crystal  system  theory  remark  C 1s core-electron binding energy (CEBE) from the adsorbate-free substrate's vacuum level on a scale anchored to one measured line [eV]
α-cristobalite SiO2(101) with 4.9 single silanols per nm²  C atom (bonded to 3 H and C; 2.3 Å above the adsorbate-free surface's top heavy atom) of intact adsorbed InEt3, coverage 0.61 per nm²  HSE06 ΔSCF on r²SCAN+rVV10 geometries  its lab check passed, but had no case like this  289.99